DFT results

- AlN, substitutional Si on the Al site neighboring a vacancy on the Al sublattice, charge -1, spin 1/2, about C1 symmetry, nucleus: N with 3 Al at 1.87 to 1.88 Å, with the most spin: hybrid DFT (HSE06) net p spin on the atom (in its PAW sphere) 0.518 electrons
- α-Al2O3 (R-3c), Rh on Al's site, charge +2, spin 1, about C1 symmetry, nucleus: O with 4 Al at 1.85 to 2.02 Å, 3.48 Å from the atom with the most spin, mean of 2 alike: hybrid DFT (HSE06) net p spin on the atom (in its PAW sphere) 0.018 electrons
- monoclinic ZrO2 (P21/c), Al on Zr's site next to Ge on Zr's site, charge 0, spin 1/2, about C1 symmetry, nucleus: O with 1 Al at 1.96 Å and 2 Zr at 2.02 to 2.04 Å, 2.5 Å from the atom with the most spin: hybrid DFT (HSE06) (remark: a lower, rearranged state exists) net p spin on the atom (in its PAW sphere) 0.038 electrons
- monoclinic HfO2 (P21/c), substitutional In on the Hf site neighboring substitutional Sn on the Hf site, charge 0, spin 1/2, about C1 symmetry, nucleus: O with 2 Hf at 2.01 to 2.04 Å and 1 In at 2.20 Å, 2.8 Å from the atom with the most spin: hybrid DFT (HSE06) (remark: a lower, rearranged state exists) net p spin on the atom (in its PAW sphere) 0.021 electrons